[PBEsol on HSE06 geometries] α-Al2O3, Cr dopant on an Al site, charge -2, spin 5/2, about C3 symmetry, nucleus: O with 3 Al at 1.78 to 1.87 Å, 2.5 Å from the atom with the most spin, mean of 3 alike: a_iso(¹⁷O) = -10.8 MHz, uniaxial hyperfine constant b of the oxygen-17 nucleus (A∥ = a + 2b) = -1.16 MHz, ¹⁷O nuclear quadrupole coupling e²Qq/h = 2.80 MHz, net unpaired spin inside the atomic Voronoi polyhedron = 0.054 electrons
[r2SCAN with HSE06 band edges] rhombohedral LaAlO3, Pb dopant on an Al site (remark: spin-orbit coupling matters here, and is left out; r2SCAN misplaces the host's 4f levels; the host's gap may be too narrow; this method missed its lab check): (+/-) defect level above the top of the valence band = 3.91 eV, (+/-) defect level below the bottom of the conduction band = 1.41 eV